Calculated properties

crystal  symmetry  case  theory  remark  result
alpha-Al2O3  R-3c  Y on Al's site next to a vacancy of O, charge +2  DFT (r2SCAN)  such values missed their lab check  initial-state O 1s core-level binding energy shift relative to the pristine crystal for an atom 1.6 Å from the defect center 0.78 eV; initial-state O 1s core-level binding energy shift relative to the pristine crystal for an atom 2.0 Å from the defect center 1.04 eV; initial-state O 1s core-level binding energy shift relative to the pristine crystal for an atom 2.2 Å from the defect center 0.35 eV; initial-state O 1s core-level binding energy shift relative to the pristine crystal for an atom 2.5 Å from the defect center 0.55 eV; initial-state O 1s core-level binding energy shift relative to the pristine crystal for an atom 2.6 Å from the defect center -0.10 eV; initial-state O 1s core-level binding energy shift relative to the pristine crystal for an atom 2.8 Å from the defect center 0.82 eV
the reaction TiCpCl3* + SiCl3* → TiCpCl2* + SiCl4* on Si/Ti-terminated Ti5Si3(0001)  -  -  harmonic transition-state theory on RPBE//rev-vdW-DF2  the program warned about an electronic state; close to its periodic image, so may depend on the cell's size; only an estimate, as no saddle converged  common logarithm of the rate constant of the forward reaction in s⁻¹ per site, at 200 °C and unit coverages -10.4; common logarithm of the rate constant of the forward reaction in s⁻¹ per site, at 300 °C and unit coverages -6.2; common logarithm of the rate constant of the forward reaction in s⁻¹ per site, at 400 °C and unit coverages -3.2
vitreous TiSi<sub>2</sub>O<sub>6</sub>  -  one triplet O2 molecule, at one cell's bottleneck, in a ring of 3 Ti, 3 Si and 6 O atoms, centred 2.09 Å from the nearest atom of the undisturbed glass, closest contact O to O 2.54 Å  r²SCAN on r²SCAN+rVV10 geometries  not checked against measurements; a learned potential made the glass; the search can miss sites where the gas takes an electron or reacts  permeation energy barrier ΔE<sub>perm</sub> (top of the easiest pathway through the glass, with the free gas as zero) 1.00 eV; diffusion barrier (highest point on the lowest-barrier path through the glass, relative to the lowest-energy site) 1.11 eV
rutile TiO<sub>2</sub>  P4<sub>2</sub>/mnm  Zn atom occupying a Ti lattice site (ZnTi), charge -1, spin 1/2, about Cs symmetry, nucleus: O with 2 Ti at 2.09 Å and 1 Zn at 2.11 Å, with the most spin  r²SCAN on HSE06 geometries  this charge is never the stable one; in a test radical the isotropic part was over 25% off the all-electron value  a<sub>iso</sub>(¹⁷O) -98.5 MHz; anisotropic part b of the ¹⁷O hyperfine interaction (A∥ = a<sub>iso</sub> + 2b) -120 MHz
V2AlC  P63/mmc  Zn migration by the vacancy mechanism, on Al's site, paired with a vacancy of Al  DFT (r2SCAN)  this method missed its lab check  activation energy of diffusion at a fixed vacancy concentration 0.89 eV
amorphous InGaZnO4  -  O atom (bonded to 3 In, 1 Ga and 1 Zn; 3.91 Å from the defect) at an O vacancy (charge +2; the missing O was bonded to 2 Ga and 1 Zn; nearest metals Zn at 2.1 Å, Ga at 2.4 Å, Zn at 2.9 Å, Ga at 2.9 Å and In at 3.1 Å)  HSE06 on r²SCAN geometries  such values missed their lab check; a learned potential made the glass  C_Q (e²qQ/h) of ¹⁷O 0.75 MHz
β-Si3N4(0001) with 6.0 NH2 and 6.0 NH per nm²  -  band of the Si-N stretch of NH2 bonded to Si (2 modes per cell) at the reacting site before the step N-H* + SiMe3Cl → N-SiMe2Cl* + CH4, 1.5 nm² cell  r²SCAN+rVV10  -  average length of the bonds undergoing the stretching vibration 1.728 Å; Cartesian harmonic force constant k coupling the two atoms along their bond 20.2 eV/Å²
amorphous In-Ga-Zn oxide (In:Ga:Zn = 5:1:6)  -  In atom (neighbours O at 2.04, 2.05, 2.06 and 2.07 Å; nearest metal Zn at 3.10 Å; 4.34 Å from the defect) at an O vacancy with one H 2.7 Å away (charge 0; as H on metal; the missing O was bonded to 1 In and 3 Zn; the metals nearest to the vacant site are Zn at 1.9 Å, Zn at 2.0 Å, In at 2.2 Å, Zn at 2.2 Å and Zn at 3.1 Å)  DFT (r2SCAN)  a learned potential made the glass; it may ionize in a larger cell; this form is never the stable one in HSE06  local s spin magnetization inside the PAW sphere 0.009 electrons; p-orbital spin population in the atom's PAW sphere 0.003 electrons; local d spin magnetization in the PAW sphere 0.000 electrons
F⁻ attack on an In(OH)<sub>2</sub>(H<sub>2</sub>O)-NHIn(OH)<sub>2</sub>(H<sub>2</sub>O) cluster representing InN with In–N bond rupture in aqueous medium  -  microsolvated by 3 extra waters, 1 mol/L etchant, metal binds the entering ligand first  r²SCAN-D4/SMD//B3LYP-D4  this method missed its lab check; the metal has fewer neighbors than in many solids, so may react far more easily than its film; the metal may hold too few waters; ωB97M-V's barriers on metals are below measured ones; forms with a further bridge, which can be much lower, were left out  ΔG‡ at 25 °C (maximum rise in G from the reactants or any prior minimum) 60.8 kJ/mol; base-10 logarithm of the per-bond Eyring rate in s⁻¹ at 25 °C and an etchant concentration of 1 mol L⁻¹ 2.1
rock salt MgO  -  Al–N defect pair (AlMg–NO), net charge 0 e  DFT (r2SCAN)  such values missed their lab check, which had only other elements; the frozen core may make Mg's shifts 10 to 20% too large  Mg 2p binding-energy shift from the defect-free crystal in the initial-state approximation (average of 4 atoms 2.3 Å from the defect center) -0.43 eV; initial-state Mg 2p core-level binding energy shift relative to the pristine crystal for an atom 3.1 Å from the defect center -0.25 eV; Mg 2p binding-energy shift from the defect-free crystal in the initial-state approximation (average of 4 atoms 3.2 Å from the defect center) 0.05 eV
rhombohedral LaAlO<sub>3</sub>  R-3c  Fe atom occupying an Al lattice site (FeAl), lowest-energy structure taken separately for each charge  hybrid DFT (HSE06)  not checked against measurements  trap level E<sub>t</sub> − E<sub>v</sub> (0/-1) 3.70 eV
carbon-doped GaAlAs<sub>2</sub> (P-4m2) containing 3.4×10²⁰ cm⁻³ of substitutional C_As (1.56% of that sublattice)  -  atomically ordered alloy, neutral dopants on a regular lattice, r2SCAN cell of the dopant-free crystal, SOC off  LAK on r²SCAN geometries  the same calculation in HSE06 missed its lab check  Burstein–Moss shift of the undoped host at the same hole concentration in the rigid-band approximation 0.153 eV; conductivity effective mass of the undoped host with the same number of holes in the rigid-band model 0.483 m_e; unscreened plasma energy of the undoped host in the rigid-band approximation at the same hole concentration 0.988 eV